Calculated properties

HSE06 gives triclinic Fe10CoNi in P-1, no. 2 a formation energy per atom of -0.14 eV per atom.
r2SCAN gives monoclinic Be2Cu4SnGeS8 in C2, no. 5 a directionally averaged hole effective mass (harmonic mean) of 0.572 m_0, a median energy of optical transitions of 5.219 eV and an excess enthalpy over a mechanical mixture of I-4 BeCu2GeS4 and I-4 BeCu2SnS4 of 4.799 meV/atom.
HISS predicts that tetragonal La2FeAlO6 in I4/m, no. 87 (remark: not the ground state) has a directionally averaged hole effective mass (harmonic mean) of 1.547 m_0 and a largest atomic spin magnetic moment of 4.211 μ_B.
r²SCAN+SOC predicts that a neutral Sn-on-Pd antisite in SrPdSn3 in I4mm (25-atom cell) has an electronic density of states near the Fermi level (within about 0.4 eV) of 0.320 states/eV per atom.
PBEsol gives the (0 0 1) surface plane of cotunnite plumbous chloride in Pnma, no. 62 (t_film = 19.9 Å) a γ_surf of 0.32 J m-2.
PBEsol gives the (11-20) surface plane of rhombohedral Sr2P in R-3m, no. 166 (t_film = 11.1 Å) an electronic density of states near the Fermi level (within about 0.2 eV) of 0.419 states/eV per atom.
LDA gives the Ti_Ir^{×} defect in tetragonal TiIrCuAl6 in P4mm, no. 99 (supercell of 36 atoms) an electronic density of states near the Fermi level (within about 0.4 eV) of 0.473 states/eV per atom.
N12-SX predicts that In substituting for W in TiW2NbSe8 in P-6m2 (25% In) has an electronic density of states near the Fermi level (within about 0.4 eV) of 0.264 states/eV per atom.
PBEsol predicts that the (1 0 0) surface plane of monoclinic KAuCl2 in C2/m, no. 12 (t_film = 4.1 Å) has a γ_surf of 0.07 J m-2.
LDA gives the (0 0 1) surface plane of orthorhombic Y2InN in Cmcm, no. 63 (t_film = 12.0 Å) a theoretical energy gap of 0.00 eV.
optB88-vdW gives the Va_Ir^{×} defect in cubic ScZrIrAg in F-43m, no. 216 (relative to the pure elements, supercell of 32 atoms) (remark: doubtful: it includes the strain energy of another functional's geometry) an E_f of 3.14 eV.
WC gives orthorhombic Mn3CuO4 in Fmmm, no. 69 (remark: doubtful: it includes the strain energy of another functional's geometry) an excess enthalpy over a mechanical mixture of P42/mmc CuO and P42/mmc MnO of -88.79 meV/atom.